First-principles data

Within HSE03, LaCo₂SiP (I4mm) is found to have a largest local magnetic moment (spin contribution) of 1.160 μB. Within r²SCAN, Sc₂CS (P6₃/mmc) is found to have a near-Fermi-level density of states (DOS, window half-width ≈ 0.4 eV) of 0.049 states/eV per atom. Within WC, the Hf_Zr defect in YZrN₂ (yttrium zirconium nitride) (R-3m) (1 in every 7 substituted) is found to have a near-Fermi-level density of states (DOS, window half-width ≈ 0.4 eV) of 0.222 states/eV per atom. Sr₂NbSbO₇ (Cm) was studied in PBEsol, where its V/N equals 14 Å³/atom. InAu₇Ge₂ (indium gold germanide) (I4/mmm) was studied in PBEsol, where its near-Fermi-level density of states (DOS, window half-width ≈ 0.2 eV) equals 0.356 states/eV per atom, its VRH shear modulus G equals 11.45 GPa, its Young's modulus E in the Hill approximation equals 33.27 GPa, its C11 equals 139.8 GPa, its C12 equals 95.59 GPa and its C13 equals 121.9 GPa. ordered Hf₀.₂Zr₀.₆Ti₀.₂N (I4mm) was studied in BEEF-vdW, where its near-Fermi-level density of states (DOS, window half-width ≈ 0.4 eV) equals 0.385 states/eV per atom. Within r²SCAN, Au substituting for Pt in VRuFePt (Pmmm) (1 in 8) (remark: doubtful) is found to have a length of lattice vector a of 3.610 angstrom, a lattice parameter b of 3.820 angstrom, a unit-cell parameter c of 3.981 angstrom, a mean dopant-site bond length (CN = 12) of 2.715 angstrom and an atomic volume change ΔΩ/Ω_0 of 0.422 %. Within r²SCAN, the (11-20) surface plane of intermetallic Y₃AuZn₂ (P-3m1) (12.5 Å slab) is found to have a γ_surf of 1.1 J/m². Within PBEsol, a film with its surfaces parallel to the (100) planes of intermetallic AuAg₄In (approximately 13 Å thick, indexed in the ordered unit cell, with Pd on the outermost Ag sites) is found to have a work function φ of 4.8 eV. Within SevenNet-0 (machine-learned potential), Fe6Co3Pt2Ni (P4mm) is found to have an E_form of -0.1 eV/atom. Within r²SCAN, a film with its surfaces parallel to the (100) planes of BaCdBiF (barium cadmium bismuth fluoride) (approximately 9 Å thick, indexed in the ordered unit cell, with P on the outermost Bi sites) is found to have an ionization energy of 2.5 eV. The (0001) surface plane of D019 Co₃Pt (P6₃/mmc) (8.2 Å slab) was studied in PBEsol, where its largest local magnetic moment (spin contribution) equals 1.851 μB.